First-principles data

When a neutral strontium vacancy defect in cubic SrB6 (strontium hexaboride) (Pm-3m, cubic) (boron-rich, 56 atoms/cell) is calculated with LDA (remark: doubtful: it includes the strain energy of another functional's geometry), the formation energy is 3.08 eV.
We ran SCAN on neutral interstitial barium in tetragonal SnZrBa2O6 (P4/mmm, tetragonal) (pure-element reservoirs, 30-atom supercell) (remark: doubtful: it includes the strain energy of another functional's geometry) and found that its formation energy is 8.85 eV.